DFT results

the step BH3* + Cl* → BH2* + HCl* on Mo(110) with a preadsorbed Cl coverage of 5.3 nm⁻² (1.12 nm² cell) was studied in optB88-vdW//rev-vdW-DF2 (remark: the same calculation in rev-vdW-DF2 missed its lab check on clean surfaces' barriers; the layer rearranges into a higher form than its reference, and a lower one may exist), where its E_TS − E_IS, with the reactants adsorbed separately as the initial state equals 2.11 eV.
Within r2SCAN ΔSCF on r2SCAN+rVV10 geometries, a surface C atom (bonded to 3 H, and to C of the adsorbate; 1.7 Å below the adsorbate-free surface's top heavy atom) beside reacted butanal (turned into C5H11O (with CH3 from the slab, on Si)) on amorphous SiO2 with 4.1 Si-CH3 per nm² (coverage 0.69 per nm²) (remark: its lab check passed, but had no case like this; one small patch, and a learned potential made the glass; other products may be lower) is found to have a BE(C 1s) relative to E_vac of the surface prior to adsorption (single-line experimental calibration) of 289.20 eV.
the gas-phase reaction NbPhCl4 → NbCl4 + Ph was studied in a collision-limit estimate on r2SCAN-D4//PBE0-D3(BJ) (remark: not checked against measurements), where its maximum possible log10 k∞ at 200 °C, k∞ in s⁻¹ equals -2.9, its maximum possible log10 k∞ at 300 °C, k∞ in s⁻¹ equals 1.0 and its maximum possible log10 k∞ at 400 °C, k∞ in s⁻¹ equals 3.7.
Yttrium at the silicon position in sinoite (disilicon dinitride oxide) (with the pure elements as reservoirs) was studied in r2SCAN with HSE06 band edges (remark: not converged with the cell's size; not checked against measurements), where its formation energy ΔE_f with the Fermi level at the center of the bandgap equals 1.25 eV and its most stable charge state with the Fermi level at midgap equals -1 e.
The reaction Hf(NMe2)4 → Hf(NMe2)3* + NMe2* (dissociative adsorption) on bare amorphous HfO2 (1.19 nm² cell) was studied in r2SCAN+rVV10 (remark: one patch of a glass that a learned potential made; the saddle covers only a later part of the step; the saddle may be that of another motion), where its zero-point correction to the activation barrier (from the start of the path) equals -0.02 eV and its change in zero-point energy from the separated reactants to the transition state equals -0.02 eV.
The reaction Cd* + 2 F* + HCl(g) → Cd vacancy + CdFCl(g) + HF(g) at a top Cd atom (originally bonded to 7 F) on CdF2(111) (1.50 nm² cell) was studied in RPBE//r2SCAN+rVV10 (remark: r2SCAN+rVV10 missed its lab check on which materials etch), where its energy of the overall reaction per atom removed equals 1.64 eV.
The reaction Si-O + HCl → Si-Cl + H-O of one molecule with one Si-O bond in amorphous organosilicate dielectric (SiCOH) containing one -CH3 group per silicon atom (simulated as Si22C22O33H66) (at one 1.64 Å bond picked for a low transition state, with the attacked Si bonded to O at 1.62, O at 1.64, O at 1.65 and C at 1.84 Å, and the leaving O to 2 Si at an angle of 127° to the bond) was studied in transition-state theory on r2SCAN+rVV10 (remark: not checked against measurements; the glass is a bond-switching model; rough, as the saddle's unstable mode wasn't resolved; no tunnelling or back reaction), where its log₁₀ A (pre-exponential factor A in s⁻¹, with zero-point correction, 900 °C) equals 11.5.
Within r2SCAN+rVV10, wurtzite AlN with Ca on 4.17% of the cation sites and Ta on 2.08% of the cation sites (stress-free, one quasi-random Al45Ca2TaN48 cell) is found to have an average Z*_Born(N) for directions perpendicular to c of -2.56 e and an average Born effective charge of N, ∥ c of -2.72 e.
Ru(acac)2(ads) on Ru(0001) (acac: acetylacetonate) was studied in RPBE//rev-vdW-DF2 (remark: the same calculation in rev-vdW-DF2 missed its lab check), where its E_f (vs. Ru(s), CH4(g), H2O(g), H2(g)) equals 14.07 eV.
monoclinic Hf0.5Zr0.5O2, space group P21/c, with Lu on 3.12% and Ta on 3.12% of cation sites (stress-free, one quasi-random Hf15Zr15LuTaO64 cell) was studied in DFT (LDA), where its mean static dielectric constant at fixed strain equals 18.6, its lowest principal clamped static permittivity ε^S equals 15.1, its intermediate principal static κ at fixed strain equals 19.4 and its largest principal static dielectric constant at fixed strain equals 21.3.
Within scalar-relativistic PBE0, an isolated Pt⁰–Pb⁰ atom pair (lowest electronic state found, relative to the separate atoms) (remark: not checked against measurements) is found to have an interatomic potential at 0.45 Å of 8287.4 eV, an interatomic potential at 0.5 Å of 5765.9 eV, an interatomic potential at 0.6 Å of 3031.5 eV, an interatomic potential at 0.7 Å of 1712.8 eV, an interatomic potential at 0.8 Å of 1009.1 eV and an interatomic potential at 0.9 Å of 615.3 eV.
Within transition-state theory on PBE0-D3(BJ), the gas-phase reaction Mg(OiPr)2 → Mg(OH)(OiPr) + propene (remark: not checked against measurements) is found to have a log10(k∞/s⁻¹) at 200 °C of -14.9, a log10(k∞/s⁻¹) at 300 °C of -9.9 and a log10(k∞/s⁻¹) at 400 °C of -6.4.